First-principles data

an unsupported 6-cation-layer (010) slab cleaved from ferroelectric o-ZrO$_2$ (Pca21) (clean (1×2) slab, [001] polar axis) was studied in r2SCAN+rVV10 (remark: this method missed its lab check), where its Δd_1,2/d$_{bulk}$ (cation layers counted from the higher-vacuum-level face) equals 7.5 %, its Δd_2,3/d$_{bulk}$ (cation layers counted from the higher-vacuum-level face) equals -3.9 %, its Δd_3,4/d$_{bulk}$ (cation layers counted from the higher-vacuum-level face) equals 3.8 %, its Δd_4,5/d$_{bulk}$ (cation layers counted from the higher-vacuum-level face) equals 0.0 % and its Δd_5,6/d$_{bulk}$ (cation layers counted from the higher-vacuum-level face) equals -3.1 %.
an unsupported 6-cation-layer (100) slab cleaved from ferroelectric o-Hf$_{0.5}$Zr$_{0.5}$O$_2$ (Pca21) (polarization along c, alternating Hf/Zr cation planes, biaxially strained by +3%, bare surfaces) was studied in r2SCAN+rVV10 (remark: this method missed its lab check; it may have no barrier to the lower form; only metastable), where its relaxation of the metal-layer spacing d_1,2 compared with the bulk crystal (first layer on the positive side of the polarization) equals -4.4 %, its relaxation of the metal-layer spacing d_2,3 compared with the bulk crystal (first layer on the positive side of the polarization) equals 0.8 %, its relaxation of the metal-layer spacing d_3,4 compared with the bulk crystal (first layer on the positive side of the polarization) equals 0.5 %, its relaxation of the metal-layer spacing d_4,5 compared with the bulk crystal (first layer on the positive side of the polarization) equals 0.2 % and its relaxation of the metal-layer spacing d_5,6 compared with the bulk crystal (first layer on the positive side of the polarization) equals 5.9 %.
Within r2SCAN+rVV10, a freestanding (110)-oriented monoclinic HfO$_2$ (P21/c) thin film with a thickness of 8 cation layers (clean slab with optimized in-plane lattice vectors, areas as cleaved) (remark: this method missed its lab check) is found to have a cation interlayer relaxation Δd_1,2 vs. bulk (counted from the surface inward, top and bottom averaged) of -17.3 %, a cation interlayer relaxation Δd_2,3 vs. bulk (counted from the surface inward, top and bottom averaged) of 7.2 %, a cation interlayer relaxation Δd_3,4 vs. bulk (counted from the surface inward, top and bottom averaged) of -5.0 % and a cation interlayer relaxation Δd_4,5 vs. bulk (counted from the surface inward, top and bottom averaged) of 2.8 %.